* ordered Hf$_{0.5}$Ti$_{1.5}$Cu(110) (space group P4mm, no. 99), 4.2 Å slab: r²SCAN+SOC density of states N(E) averaged over approximately E$_F$ ± 0.2 eV 1.586 states/eV per atom
* Sc$_4$Au$_3$Ge (space group R-3m, no. 166), neutral Au vacancy (V$_\text{Au}$) (next to 3 Au, 3 Ge and 8 Sc), 32-atom simulation cell, with respect to the elemental phases: DFT (PBEsol) E$_f$ 1.66 eV
* Cd2Zn3S4Se (space group Imm2), (100) surface, 3.9 Å film: HISS calculated energy gap 3.73 eV
* W2Mo5C7 (space group P-6m2): hybrid DFT (HSE06) formation enthalpy -0.20 eV/atom
* Zr$_3$FeAl$_3$Si$_2$(10-10) (space group P-62m, no. 189), 22.8 Å slab: hybrid DFT (HSE06) calculated energy gap 0.00 eV
* CaCu9Cd2 (space group P4/mbm), (100) surface, 8.3 Å film: hybrid DFT (HSE06) (remark: doubtful: it includes the strain energy of another functional's geometry) surface formation energy 1.22 J/m^2
* Ta$_3$W$_2$Mo$_3$(010) (space group Immm, no. 71), 11.2 Å slab: DFT-LDA (remark: doubtful: it includes the strain energy of another functional's geometry) surface formation energy 3.45 J/m^2
* MoN (space group P31c), Mg substituting for Mo (site 1 of 2), 1 in 24: hybrid DFT (HSE06) (remark: doubtful: a reported test of magnetic order or of stability may not show what is said of it) ΔE$_{sub}$ -0.32 eV
* Cd$_4$HgS$_4$Te(010) (space group Imm2, no. 44), 8.5 Å slab: DFT (r2SCAN) surface formation energy 0.34 J/m^2
* GaAlGe (space group F-43m), (110) surface, 6.6 Å film: DFT (PBEsol) work function Φ 4.30 eV
* Ga$_5$AlAs$_5$Sb (space group Pm, no. 6): DFT (r2SCAN) a-axis lattice constant 7.040 Å, lattice parameter b 4.064 Å, cell parameter along the c axis 9.955 Å
* Mg$_2$NiSi(11-20) (space group P6$_3$/mmc, no. 194), 10.2 Å slab: DFT (PBEsol) work function Φ 4.09 eV
* BiSbTe$_3$ (space group Pmn2$_1$, no. 31): vdW-DF-cx calculated energy gap 0.51 eV
* MgSn$_3$O$_4$ (space group C2/m, no. 12): r²SCAN+D3(BJ) direction-averaged hole mass m$_h$ (harmonic mean) 0.758 mₑ
* ordered Fe$_3$Ge$_{0.5}$Si$_{0.5}$ (space group P4/mmm, no. 123), neutral Ge vacancy (V$_\text{Ge}$), calculated in a cell of 32 atoms: PBEsol+DMFT highest long-lived on-site d-electron moment in the paramagnetic (PM) phase 1.709 Bohr magnetons, max. d-shell μ$_{inst}$ 2.274 Bohr magnetons
* TiTa$_2$Nb$_6$(001) (space group C2/m, no. 12), 20.1 Å slab: hybrid DFT (HSE06) calculated energy gap 0.00 eV
* LuNiIn2 (space group Cmcm): DFT (r2SCAN) density of states N(E) averaged over approximately E$_F$ ± 0.4 eV 0.391 states/eV per atom, modulus of rigidity (Hill average) 46.22 GPa, Hill Young's modulus E$_H$ 119.2 GPa, Poisson's ratio (Hill) 0.289, speed of sound (longitudinal, polycrystalline) 4.010 km/s, polycrystalline transverse sound velocity 2.184 km/s
* Ni5Si (space group Cmmm): hybrid DFT (HSE06) calculated energy gap 0.00 eV
* Zr$_2$WCrMo$_2$ (space group C2/m, no. 12): PET-OMat-S (machine-learned potential) polycrystalline transverse sound velocity 2.528 km/s, Θ$_D$ (elastic) 325.0 K
* YScSn (space group P4/nmm, no. 129), neutral Sn-on-Sc antisite defect (Sn$_\text{Sc}$), 24-atom simulation cell, with respect to the elemental phases: BLYP (remark: doubtful: it includes the strain energy of another functional's geometry) E$_f$ 0.45 eV
* Mg2Cd2ZnTe5 (space group Cm), neutral Cd vacancy (site 2 of 2), 40-atom cell: optB88-vdW calculated maximum gap around the Fermi energy 1.187 eV, calculated occupied-unoccupied gap 0.000 eV
* In$_6$AlP$_5$Sb$_2$ (space group P1, no. 1), neutral native P interstitial (P$_\text{i}$), 28-atom simulation cell, with respect to the elemental phases: MS0 (remark: doubtful: it includes the strain energy of another functional's geometry) E$_f$ 2.37 eV
* Ta2GaC MAX phase (space group P63/mmc), P substituting for C, 1 in 8: DFT (r2SCAN) a-axis lattice constant 3.152 Å, cell parameter along the c axis 13.52 Å, average nearest-neighbor distance at the 6-coordinate dopant site 2.329 Å, relative change in volume per atom 2.686 %
* MgRuIrSn (space group F-43m, no. 216), neutral Ru vacancy (V$_\text{Ru}$), calculated in a cell of 32 atoms: PBEsol+DMFT highest long-lived on-site d-electron moment in the paramagnetic (PM) phase 0.265 Bohr magnetons, max. d-shell μ$_{inst}$ 1.380 Bohr magnetons
* KAlS$_2$ (space group C2/c, no. 15): SevenNet-l3i5 (machine-learned potential) formation enthalpy -1.32 eV/atom
* CsRb$_2$MgBr$_5$(100) (space group Immm, no. 71), 5.2 Å slab: DFT-LDA (remark: doubtful: it includes the strain energy of another functional's geometry) surface formation energy 0.17 J/m^2
* InGa$_4$PN$_3$Sb (space group Cm, no. 8): DFT (r2SCAN) volume 16.6 A^3/atom
* FeSO4 (space group Pnma): r²SCAN+rVV10 calculated maximum gap around the Fermi energy 1.075 eV, calculated occupied-unoccupied gap 1.075 eV
* CsNaPo (space group P4/nmm): rSCAN volume 43.6 A^3/atom
* Ga$_2$AlAsSe$_3$ (space group Cm, no. 8), Hg at the Al position (Hg$_\text{Al}$), 1/6 substitution: TM (remark: doubtful) net spin magnetization integrated over the cell 0.000 Bohr magnetons
* Sr8Pd5Au (space group I-4), Ag substituting for Pd (site 1 of 2), 5% Ag: DFT (r2SCAN) density of states N(E) averaged over approximately E$_F$ ± 0.4 eV 0.450 states/eV per atom
* Ta$_4$ZnGaC$_2$ (space group P-6m2, no. 187): r²SCAN+SOC (remark: doubtful: it includes the strain energy of another functional's geometry) formation enthalpy -0.54 eV/atom